DFT results

Formula; Symmetry; System; Functional; Remark; Energy of substitution [eV]
rhombohedral HfPbO₃; R3c, rhombohedral; Al replacing Pb, sublattice concentration 1/6; PBEsol; -; -0.52
CdSiP₂ chalcopyrite; -; Cu replacing Si, sublattice concentration 1/10; HSE06; doubtful: the run may have ended in a false, metastable or unconverged electronic or spin state; 3.33